Within HISS, vanadium incorporated on the Al sublattice in wurtzite aluminum nitride (μ_tot(q = 0) = 2 μB, μ_tot(q = -1) = 3 μB) (remark: such barriers missed their lab check, and real ones can be far lower) is found to have a Marcus barrier for conduction-band electron capture by the 0 charge state of 0.14 eV.

The C–Si complex (C_O–Si_Hf) in monoclinic hafnium oxide (on O bonded to 4 Hf at 2.20 Å on average, magnetization 1 μB per cell at charge -1 and 0 μB per cell at charge -2) was studied in HISS (remark: one charge is never the lowest (negative U); the host also self-traps holes; such barriers missed their lab check, and real ones can be far lower), where its Marcus barrier for valence-band hole capture by the -2 charge state equals 1.88 eV.

Within DD-r2SCAN, the Te–Te complex (Te_Si–Te_Si) in diamond cubic silicon (μ_tot(q = +2) = 0 μB, μ_tot(q = +1) = 1 μB) (remark: it has rearranged away from the named sites; such barriers missed their lab check, and real ones can be far lower) is found to have a Marcus barrier for conduction-band electron capture by the +2 charge state of 0.88 eV.

Within HISS, interstitial Fe in alpha-Al2O3 (space group R-3c) (net spin 0 μB at charge +2 and 1 μB at charge +1, in a metastable form at charge +1) (remark: the spin is unsure; a lower electronic state was found; such barriers missed their lab check, and real ones can be far lower) is found to have a Marcus barrier for conduction-band electron capture by the +2 charge state of 0.66 eV and a Marcus barrier for valence-band hole capture by the +1 charge state of 2.18 eV.